Simulation summary

- SnS2, sheet, +1.5% biaxial strain in its plane: PW91 strain-induced change in total energy 4.587 meV atom⁻¹, avg. in-plane σ2D (tension > 0) 1.186 N/m